| crystal | symmetry | theory | result |
|---|---|---|---|
| cubic Y6Al2CO | Fm-3m | r²SCAN | mean Bader basin volume (Y) 17.7 Å³; mean Bader basin volume (Al) 41.6 Å³; mean Bader basin volume (C) 18.3 Å³; mean Bader basin volume (O) 13.3 Å³ |
| hexagonal CrMoS4 | P-6m2 | r²SCAN+rVV10 | mean Bader basin volume (Cr) 8.9 Å³; mean Bader basin volume (Mo) 12.3 Å³; mean Bader basin volume (S) 21.2 Å³ |
| rhombohedral YMg2Zn9 | R-3m | r²SCAN | mean Bader basin volume (Y) 16.4 Å³; mean Bader basin volume (Mg) 6.7 Å³; mean Bader basin volume (Zn) 18.4 Å³ |
| triclinic UH4C8O6 | P-1 | r²SCAN+rVV10 | mean Bader basin volume (U) 15.3 Å³; mean Bader basin volume (H) 6.0 Å³; mean Bader basin volume (C) 9.3 Å³; mean Bader basin volume (O) 16.3 Å³ |
| orthorhombic YSn | Cmcm | r²SCAN | mean Bader basin volume (Y) 18.7 Å³; mean Bader basin volume (Sn) 36.6 Å³ |
| Y2Mn4Ga3C3 | C2 | r²SCAN | mean Bader basin volume (Y) 14.0 Å³; mean Bader basin volume (Mn) 10.9 Å³; mean Bader basin volume (Ga) 19.1 Å³; mean Bader basin volume (C) 11.6 Å³ |
| tetragonal Ti2PdAu | P4/mmm | r²SCAN | mean Bader basin volume (Ti) 11.0 Å³; mean Bader basin volume (Pd) 19.7 Å³; mean Bader basin volume (Au) 22.6 Å³ |
| alpha-Cu7PSe6 | - | r²SCAN | mean Bader basin volume (Cu) 14.1 Å³; mean Bader basin volume (P) 14.3 Å³; mean Bader basin volume (Se) 24.2 Å³ |
| monoclinic NaMoSi2O6 | C2/c | r²SCAN+U | mean Bader basin volume (Na) 7.2 Å³; mean Bader basin volume (Mo) 12.9 Å³; mean Bader basin volume (Si) 2.9 Å³; mean Bader basin volume (O) 14.2 Å³ |
| orthorhombic SnP2N4 | Cmm2 | r²SCAN | mean Bader basin volume (Sn) 23.9 Å³; mean Bader basin volume (P) 3.4 Å³; mean Bader basin volume (N) 15.8 Å³ |
| triclinic Cr2MnIr9 | P-1 | r²SCAN | mean Bader basin volume (Cr) 9.3 Å³; mean Bader basin volume (Mn) 9.4 Å³; mean Bader basin volume (Ir) 15.4 Å³ |
| La4N3F | Cmmm | r²SCAN | mean Bader basin volume (La) 21.1 Å³; mean Bader basin volume (N) 16.4 Å³; mean Bader basin volume (F) 12.7 Å³ |
| LaPd2SnSb | P4/nmm | r²SCAN | mean Bader basin volume (La) 23.3 Å³; mean Bader basin volume (Pd) 21.6 Å³; mean Bader basin volume (Sn) 22.6 Å³; mean Bader basin volume (Sb) 24.3 Å³ |
| monoclinic Ba3Ce2ZrAs6 | C2/m | r²SCAN+rVV10 | mean Bader basin volume (Ba) 28.0 Å³; mean Bader basin volume (Ce) 20.9 Å³; mean Bader basin volume (Zr) 15.6 Å³; mean Bader basin volume (As) 35.1 Å³ |
| orthorhombic ScNbNi6 | Pmm2 | r²SCAN | mean Bader basin volume (Sc) 9.4 Å³; mean Bader basin volume (Nb) 12.8 Å³; mean Bader basin volume (Ni) 12.7 Å³ |
| tetragonal KAc5Se8 | I-4 | r²SCAN+rVV10 | mean Bader basin volume (K) 19.1 Å³; mean Bader basin volume (Ac) 24.9 Å³; mean Bader basin volume (Se) 33.6 Å³ |
| orthorhombic Sc5HfIn6 | Immm | r²SCAN | mean Bader basin volume (Sc) 13.7 Å³; mean Bader basin volume (Hf) 20.8 Å³; mean Bader basin volume (In) 29.3 Å³ |
| triclinic C2H6BF4N5 | P-1 | r²SCAN+rVV10 | mean Bader basin volume (C) 4.5 Å³; mean Bader basin volume (H) 2.7 Å³; mean Bader basin volume (B) 1.0 Å³; mean Bader basin volume (N) 14.3 Å³; mean Bader basin volume (F) 15.2 Å³ |
| monoclinic Ni6IrCu2 | C2/m | r²SCAN | mean Bader basin volume (Ni) 10.9 Å³; mean Bader basin volume (Ir) 15.2 Å³; mean Bader basin volume (Cu) 11.2 Å³ |
| rhombohedral Ti6GeN | R-3m | r²SCAN | mean Bader basin volume (Ti) 14.2 Å³; mean Bader basin volume (Ge) 24.4 Å³; mean Bader basin volume (N) 12.0 Å³ |
| trigonal KNaPuBr6 | P-31c | r²SCAN+U | mean Bader basin volume (K) 23.2 Å³; mean Bader basin volume (Na) 9.8 Å³; mean Bader basin volume (Pu) 19.3 Å³; mean Bader basin volume (Br) 44.7 Å³ |
| triclinic Y7Ta3O18 | P-1 | r²SCAN | mean Bader basin volume (Y) 12.3 Å³; mean Bader basin volume (Ta) 9.0 Å³; mean Bader basin volume (O) 13.6 Å³ |
| SrCo6O11 | P63/mmc | r²SCAN+U | mean Bader basin volume (Sr) 15.3 Å³; mean Bader basin volume (Co) 7.3 Å³; mean Bader basin volume (O) 10.3 Å³ |
| monoclinic Ba2CaYTe4 | P2/m | r²SCAN+rVV10 | mean Bader basin volume (Ba) 29.1 Å³; mean Bader basin volume (Ca) 15.0 Å³; mean Bader basin volume (Y) 17.7 Å³; mean Bader basin volume (Te) 48.8 Å³ |